Task: estimate the DFT (PBEsol) result for the Σ13 [-111] STGB on the (431) plane in BCC Fe (remark: not checked against measurements; the boundary has opposed moments; the cleaved cell has opposed moments).
Answer: work of separation (W_sep) 4.73 J m-2

Task: estimate the ωB97X-D3(BJ) result for the vapor-phase conversion of RhCl(CO) into RhH(CH3)Cl(CO) via CH4 oxidative addition.
Answer: entropy of activation at 298 K and 1 bar relative to the separated reactants on the triplet path -103.4 J/(mol K) and zero-point energy contribution to the activation enthalpy relative to the separated reactants on the triplet pathway -9.0 kJ/mol

Q: What does scalar-relativistic r2SCAN give for an isolated system of one neutral nickel atom and one neutral germanium atom (lowest state found, E(AB) − E(A) − E(B)) (remark: not checked against measurements)?
A: The interatomic potential energy U(r) at r = 2 Å is -2.768 eV.

Q: What does HSE06 on r2SCAN+rVV10 geometries give for P21/c HfO2 with N substituting on 3.12% of anion sites, charge-balanced by O vacancies at 1.56% site concentration (fully relaxed Hf32O61N2 supercell) (remark: not checked against measurements)?
A: The relative energy with respect to the ferroelectric Pca2_1 phase is -78.5 meV per formula unit.